Crystal	Symmetry	Theory	Result
BiMg₃₀NiO₃₂	Pmmm	r²SCAN+U	sizes of spin moments (with spin-orbit coupling, Ni) 0.93 μB; net spin moment (with spin-orbit coupling) 1.00 μB per formula unit
CsIrTaO₆	Imma	DFT-r2SCAN	sizes of spin moments (with spin-orbit coupling, Ir) 0.92 μB
NaFeTaSe₃	P2₁/m	DFT-r2SCAN	sizes of spin moments (with spin-orbit coupling, Fe) 2.73 μB; sizes of spin moments (with spin-orbit coupling, Ta) 0.44 μB
α-VO(TeO₃)	P2₁/c	r²SCAN+U	sizes of spin moments (with spin-orbit coupling, V) 0.76 μB; net spin moment (with spin-orbit coupling) 1.00 μB per formula unit